DFT results

Task: estimate the HSE06 result for trigonal ordered Ba0.5Sr0.5SO4 (space group P-3m1).
Answer: computed widest band gap in the vicinity of the Fermi level 6.789 eV and computed highest occupied to lowest unoccupied eigenvalue gap 6.789 eV

Task: estimate the rev-vdW-DF2 result for pyrite-type palladium diselenide.
Answer: electronic density of states near the Fermi level (within about 0.4 eV) 0.603 states/eV per atom